Simulation summary

According to one-shot HSE06 on r2SCAN+rVV10 orbitals and geometries, a free-standing α-Ga2O3(11-20) slab (corundum, R-3c) with 4 cation layers (clean slab, indexed to a 5.0 × 5.0 × 13.4 Å bulk cell) (remark: not checked against measurements) has an energy of the crystal that it was cut from relative to the bulk β (C2/m) phase of 72.4 meV per cation.